DFT results

## 2×1-reconstructed Si(001) with unrebonded SB steps, otherwise H-terminated, reaction SiCl3* + H* → SiCl2* + HCl(g) (elimination from an adsorbed fragment; the group's Cl leaves with the other site's H) at two neighbouring atoms of a step's edge (Si-SiCl3 and Si-H), 4.73 nm² simulation cell
rev-vdW-DF2//r²SCAN+rVV10 results
remark: not checked against measurements; a lower path may exist
activation energy: 2.99 eV

## In-Ga-Zn oxide (amorphous, 2:1:2 metal atomic ratio), O atom (bonded to 2 In, 1 Ga and 1 Zn at 1.88 to 2.41 Å), defect-free, melt-quenched sample 7
LAK on r²SCAN geometries results
remark: such values missed their lab check; a learned potential made the glass
C_Q(¹⁷O): 2.70 MHz

## shorted capacitor of wurtzite Al0.67Sc0.33N (0001) on Pt(111) and under W-ended WN(0001), 8 cation planes thick, ordered alloy with zigzag chains of the rarer cation, fcc Pt and NiAs-type WN strained to fit the film, abrupt single-domain model, at the bottom electrode
spin-polarized r²SCAN+rVV10 on geometries relaxed without spin results
remark: the same calculation in r2SCAN+rVV10 missed its lab check; includes any change in the interface's bonding
Φ_n(P away from electrode) − Φ_n(P toward electrode): -0.42 eV

## a shorted capacitor of polar (Pca21) Hf0.5Zr0.5O2 (001) between RuAl(110) electrodes, 8 cation planes thick, ordered alloy, CsCl-type RuAl strained to fit the film, abrupt single-domain model, polarization counted from cubic fluorite, with 1/2 H added for each outermost cation at its top interface
PBEsol on r²SCAN+rVV10 geometries results
remark: not checked against measurements; such voltages were far off in lab checks, mostly with the wrong sign
V_built-in (top-electrode minus bottom-electrode electron barrier, zero electric displacement): 0.05 V

## Ga₂O₃ (amorphous), one Ne atom, energetically preferred site in one glass model, centered 2.72 Å from the nearest atom of the unperturbed network, closest approach Ne–O at 2.78 Å
r²SCAN on r²SCAN+rVV10 geometries results
remark: not checked against measurements; a learned potential made the glass
gas insertion energy E_ins (w.r.t. the free gas, negative for binding): 0.03 eV

## In-Ga-Zn oxide (amorphous, 5:1:3 metal atomic ratio), O atom (bonded to 2 Ga and 1 Zn; 3.70 Å from the defect) at interstitial H (charge -1; as a hydroxyl; nearest metals Zn at 2.6 Å, In at 2.6 Å, Ga at 2.6 Å, Zn at 2.6 Å and Ga at 2.7 Å)
DFT (r2SCAN) results
remark: such values missed their lab check; a learned potential made the glass; it may ionize in a larger cell; metals trap two of the electrons, and in HSE06 such forms are almost never as stable as charge +1; includes a lasting rearrangement of the glass
C_Q(¹⁷O): 3.32 MHz
EFG asymmetry parameter η: 0.61

## amorphous indium zinc oxide with an atomic In:Zn ratio of 1:2, In atom (bonded to 6 O; 2.23 Å from the defect) at an O vacancy with two H 4.3 Å away (charge 0; as two H on metals; the missing O was bonded to 4 In; the metals nearest to the vacant site are In at 2.2 Å, In at 2.7 Å, In at 2.7 Å, In at 2.9 Å and Zn at 3.0 Å)
HSE06 on r²SCAN geometries results
remark: such values missed their lab check, which had only other elements; a learned potential made the glass; includes a lasting rearrangement of the glass
C_Q (e²qQ/h) of ¹¹⁵In: -156 MHz

## slab model of the orthorhombic Pca21 HfO₂ (111) surface (free-standing, 6 cation layers), polar axis c, with 1 × (OH⁻ added on the positive face and H⁺ added on the negative face), doped with 1 Ti for Hf per 45 Å² cell, dopants in the middle layers
r²SCAN+rVV10 results
remark: not checked against measurements
mean doping-induced bond-vector change in cation layer 1 from the positive polar face: 0.00 angstrom
mean doping-induced bond-vector change in cation layer 2 from the positive polar face: 0.01 angstrom
mean doping-induced bond-vector change in cation layer 3 from the positive polar face: 0.03 angstrom
mean doping-induced bond-vector change in cation layer 4 from the positive polar face: 0.07 angstrom
mean doping-induced bond-vector change in cation layer 5 from the positive polar face: 0.03 angstrom
mean doping-induced bond-vector change in cation layer 6 from the positive polar face: 0.01 angstrom